α-quartz SiO2(0001) with 9.7 geminal silanols per nm², etch step (*O)2Si(OH)2 + H2O(g) + NH3(g) → (*O)Si(OH)3 + *OH + NH3(g) (H2O breaking the Si-O back bond, with NH3 as the proton's relay), 1.44 nm² cell by HSE06-D3(BJ)//r²SCAN+rVV10 (remark: not checked against measurements) → E$_{coads}$ (both molecules before reaction, negative when bound) -1.11 eV, ΣE(isolated products) − ΣE(isolated reactants) 0.59 eV, net energy change from separated reactants to separated products at the best site located 0.20 eV, E(adsorbed products) − E(separated reactants) 0.22 eV
Si(100)-(2×1), with one H on each dimer atom, etch step (*Si)2(*SiH)Si(OH) + H2O(g) + H2O(g) → (*Si)2Si(OH)2 + *SiH2 + H2O(g) (H2O breaking the Si-Si dimer bond, with a second H2O as the proton's relay), 1.18 nm² cell by ωB97M-V//r²SCAN+rVV10 with a CCSD(T) cluster correction (remark: not checked against measurements) → E$_{coads}$ of both molecules before reaction (negative if bound) -0.80 eV, energy change of reaction, separated reactants to products after desorption -1.09 eV, reaction energy to the adsorbed products, referenced to the separated reactants, excluding desorption -1.34 eV, E$_{des}$(product) 0.25 eV